{"compound": "Al5La2Pt4", "space_group": "#69", "method": "r2SCAN meta-GGA", "average QTAIM charge of La [e]": 1.59, "average QTAIM charge of Pt [e]": -2.72, "average QTAIM charge of Al [e]": 1.54}
{"compound": "C24H30Cd2N2O10", "space_group": "#2", "method": "r2SCAN+rVV10", "average QTAIM charge of N [e]": -1.12, "average QTAIM charge of H [e]": 0.16, "average QTAIM charge of Cd [e]": 1.33, "average QTAIM charge of C [e]": 0.31, "average QTAIM charge of O [e]": -1.26}